amorphous gallium zinc oxide (Ga:Zn = 1:2 in atomic ratio) with interstitial hydrogen (model 1 (156 atoms/cell), Fermi level at EC, reservoir ½H₂) was studied in HISS (remark: a learned potential made the glass; not checked against measurements), where its formation energy at the most stable site (charge +1) equals -0.14 eV.

interstitial H in amorphous In2O3 (in cells of 150 atoms) (model 6 (150 atoms/cell), Fermi level at EC, reservoir ½H₂) was studied in HISS (remark: a learned potential made the glass; not checked against measurements), where its formation energy at the most stable site (charge +1) equals -1.54 eV, its formation energy at the most stable site (charge -1, counting only the hydride at -1) equals 0.40 eV and its formation energy at the most stable site (charge -1, as a hydroxyl beside two trapped electrons) equals -0.11 eV.

Within DD-PBE0, amorphous indium titanium oxide (In:Ti = 5:1 in atomic ratio) with interstitial hydrogen (model 6 (155 atoms/cell), Fermi level at EC, reservoir ½H₂) (remark: a learned potential made the glass; not checked against measurements) is found to have a formation energy at the most stable site (charge +1) of -0.92 eV and a formation energy at the most stable site (charge -1, counting only the hydride at -1) of 0.49 eV.

Within HSE06 (relaxed in HSE06), interstitial H in amorphous In-W-Zn oxide (In:W:Zn = 3:1:2) (155-atom sample no. 3, Fermi level at the conduction band minimum, against ½H2) (remark: a learned potential made the glass; not checked against measurements) is found to have a formation energy at the most stable site (charge +1) of -0.77 eV and a formation energy at the most stable site (charge -1, counting only the hydride at -1) of 0.15 eV.

hydrogen interstitial (H_i) in a-In-Al-Zn-O with In:Al:Zn = 3:1:2 (model 3 (154 atoms/cell), Fermi level at EC, reservoir ½H₂) was studied in HSE06 (remark: a learned potential made the glass; not checked against measurements), where its formation energy at the most stable site (charge +1) equals -1.27 eV, its formation energy at the most stable site (charge -1, counting only the hydride at -1) equals 0.73 eV and its formation energy at the most stable site (charge -1, as a hydroxyl beside two trapped electrons) equals 0.19 eV.

Within r2SCAN, interstitial H in amorphous In-Hf-Zn oxide (In:Hf:Zn = 3:1:2) (mean over samples, Fermi level at the conduction band minimum, against ½H2) (remark: a learned potential made the glass; not checked against measurements) is found to have a formation energy at the most stable site (charge +1) of -1.02 eV and a formation energy at the most stable site (charge -1, counting only the hydride at -1) of 0.55 eV.

interstitial H in loosely packed, low-density amorphous InGaZnO₄ (4.75 g/cm³) (model 3 (168 atoms/cell), Fermi level at EC, reservoir ½H₂) was studied in DD-PBE0 (remark: a learned potential made the glass; not checked against measurements), where its formation energy at the most stable site (charge -1, as a hydroxyl beside two trapped electrons) equals -0.78 eV.

Within r2SCAN, interstitial H in amorphous In-Si oxide (In:Si = 5:1) (155-atom sample no. 1, Fermi level at the conduction band minimum, against ½H2) (remark: a learned potential made the glass; not checked against measurements; the trap may ionise in a larger cell; includes a lasting rearrangement of the glass) is found to have a formation energy at the most stable site (charge -1, as a hydroxyl beside two trapped electrons) of 0.30 eV.

Within HISS, oxygen vacancy in amorphous In–Zn–O (In:Zn = 2:1) (model 3 (168 atoms/cell), Fermi level at EC, reservoir ½O₂) (remark: a learned potential made the glass; not checked against measurements; corrected for the glass's own relaxation) is found to have a formation energy at the most stable site (charge +2) of 2.03 eV.

Within DD-PBE0, hydrogen interstitial (H_i) in a-In-Sn-Zn-O with In:Sn:Zn = 4:1:1 (model 5 (150 atoms/cell), Fermi level at EC, reservoir ½H₂) (remark: a learned potential made the glass; not checked against measurements; includes a lasting rearrangement of the glass) is found to have a formation energy at the most stable site (charge -1, as a hydroxyl beside two trapped electrons) of -0.11 eV.

amorphous indium gallium oxide (In:Ga = 1:2 in atomic ratio) with interstitial hydrogen (model 7 (180 atoms/cell), Fermi level at EC, reservoir ½H₂) was studied in HSE06 (relaxed in HSE06) (remark: a learned potential made the glass; not checked against measurements), where its formation energy at the most stable site (charge +1) equals -0.93 eV.